First-principles data

Task: estimate the RPBE result for pseudomorphic Ag on W(110) (remark: the same calculation in r2SCAN+rVV10 missed its lab check on wetting).
Answer: formation energy per atom of monolayer 1 relative to the unstrained bulk metal (negative = wetting) -0.35 eV, per-atom energy of added monolayer 2 with the unstrained bulk metal as zero 0.00 eV, per-atom energy of added monolayer 3 with the unstrained bulk metal as zero 0.05 eV, change in surface free energy from the first ML at 0 K, with the metal chemical potential set to the bulk metal -0.77 J m-2, −E_ads per atom for the first monolayer, relative to free atoms (positive = bound) 2.36 eV and E_buried − E_overlayer per film atom, for the first monolayer under the top substrate layer 1.87 eV

Task: estimate the harmonic transition-state theory on r²SCAN+rVV10//rev-vdW-DF2 result for the reaction ZrCl4* + Si* → ZrCl3* + SiCl* on Si-terminated ZrSi2(021) (axes c < a < b) (remark: the same calculation in rev-vdW-DF2 missed its lab check on barriers).
Answer: base-10 logarithm of the per-site forward rate constant in s⁻¹ at 200 °C and unit coverages 5.1, base-10 logarithm of the per-site forward rate constant in s⁻¹ at 300 °C and unit coverages 6.4, base-10 logarithm of the per-site forward rate constant in s⁻¹ at 400 °C and unit coverages 7.3 and 300 °C reverse rate constant per site at unit coverages, log10(k/s⁻¹) 2.4

Q: What does DFT (r2SCAN) give for an In atom (with a share of the trapped electrons; neighbours O at 2.09, 2.14, 2.15 and 2.44 Å; nearest metal In at 2.86 Å; 2.17 Å from the defect) at an O vacancy (charge 0; the missing O was bonded to 2 In and 1 Ga; nearest metals In at 1.0 Å, In at 2.2 Å, Ga at 2.9 Å, Ga at 3.4 Å and Zn at 3.7 Å) in non-crystalline InGaZnO4 formed by cooling at 270 kelvin per picosecond (remark: such values missed their lab check, which had only other elements; a learned potential made the glass; the structure isn't a minimum in HSE06)?
A: The ¹¹⁵In quadrupolar coupling constant C_Q is -184 MHz and the quadrupolar asymmetry parameter ηQ is 0.68.

Task: estimate the transition-state theory on rev-vdW-DF2//r²SCAN+rVV10 (no better than guessing on published processes) result for the initial uptake of tetrakis(ethylmethylamido)hafnium after the inhibitor butanal (100 Pa; a layer with a one-molecule gap in each cell wherever it stays) on pristine Ru(0001) compared to a-SiO2 with a surface OH density of 4.1 per nm² (precursor gas at 10 Pa) (remark: this method missed its lab check on sticking probabilities; first steps on ideal surfaces, not a film's selectivity; one patch of a glass that a learned potential made; the slab has a lower form; this approach missed its lab check on selectivity; uptake on Ru(0001) may be too high; uptake on SiO2 may be too high).
Answer: log10 of the relative uptake rate on Ru(0001) versus SiO2 at 150 °C -9.1, log10 of the relative uptake rate on Ru(0001) versus SiO2 at 250 °C -9.4 and log10 of the relative uptake rate on Ru(0001) versus SiO2 at 350 °C -9.6